DFT results

Calculations on mercury at the zirconium position (HgZr) in m-ZrO$_2$ (charge -1, spin 1/2, about C1 symmetry, nucleus: Zr with 7 O at 2.06 to 2.29 Å, 2.11 Å from the atom with the most spin) with PBEsol on HSE06 geometries (remark: this charge is never the stable one; the isotropic part is numerically unsure by about 3 MHz; the isotropic part lacks core polarization) yield an isotropic ⁹¹Zr hyperfine coupling a of 6.97 MHz.